clean (111) surface of platinum, adsorbed product of the step W(CO)6 → W(CO)5* + CO*, coverage 0.94 × 10¹⁴ cm⁻²
functional: r²SCAN on r²SCAN+rVV10 geometries
remark: the program warned about the relaxation's electronic state; the product may have lower forms
work function after adsorption: 5.92 eV

pristine NiSi(010) in the Pnma setting with b as the smallest lattice parameter, reacted Sn(NMe2)4 (split into C6H18N3Sn (on Ni and Si) and C2H6N (on Si)), coverage 0.44 × 10¹⁴ cm⁻²
functional: r²SCAN on r²SCAN+rVV10 geometries
remark: the thin slab distorts; the surface is metastable, as it has a lower form; other products may be lower
work function after adsorption: 3.79 eV

Ir(111) slab with a p(2×2) array of O adatoms in threefold fcc positions (¼ monolayer), intact adsorbed HNEt2, coverage 0.98 × 10¹⁴ cm⁻²
functional: r²SCAN on r²SCAN+rVV10 geometries
work function after adsorption: 4.47 eV

bare W(110), adsorbed product of the step AlCl3 → AlCl2* + Cl*, coverage 0.88 per nm²
functional: r²SCAN on r²SCAN+rVV10 geometries
remark: the product may have lower forms
work function after adsorption: 5.28 eV

clean (110) surface of molybdenum, intact adsorbed Mo(NMe2)4, coverage 0.89 × 10¹⁴ cm⁻²
functional: r²SCAN on r²SCAN+rVV10 geometries
remark: partly dissociated, with a bond stretched by over 18%
work function after adsorption: 2.90 eV

bare Ta(110), reacted XeF2 (split into Xe (with no bond to the surface) and 2 × F (on Ta)), coverage 0.81 per nm²
functional: r²SCAN on r²SCAN+rVV10 geometries
remark: other products may be lower
work function after adsorption: 4.51 eV

clean (0001) surface of cobalt, adsorbed product of the step AlMe3 → AlMe2* + Me*, coverage 1.19 × 10¹⁴ cm⁻²
functional: r²SCAN on r²SCAN+rVV10 geometries
remark: the product may have lower forms
work function after adsorption: 4.51 eV

clean (0001) surface of ruthenium, adsorbed product of the step AlMe2* → AlMe* + Me* (earlier: AlMe3 monomer dissociates at its bond to Me), coverage 0.99 × 10¹⁴ cm⁻²
functional: r²SCAN on r²SCAN+rVV10 geometries
remark: one Me had left the Al atom beforehand, which the equation doesn't show; the product may have lower forms
work function after adsorption: 3.93 eV

bare, unpassivated (100) TiN, intact adsorbed BMe3, coverage 0.86 × 10¹⁴ cm⁻²
functional: r²SCAN on r²SCAN+rVV10 geometries
work function after adsorption: 2.88 eV